DFT-r2SCAN run on orthorhombic CuIrB (Fdd2, No. 43) finished: formation energy per atom = -0.21 eV/atom
DFT-r2SCAN run on hexagonal PtMg2Si (P63/mmc, No. 194) finished: bulk modulus B0 = 108 GPa